Calculated properties

LaAsO4 [I41/a]
functional: r2SCAN+rVV10
magnetic moment: 0.00 μB per atom

TlCu3Se2 [C2/m, #12]
functional: hybrid DFT (HSE06)
calculated least direct gap: 0.92 eV
calculated band gap with spin-orbit coupling: 0.62 eV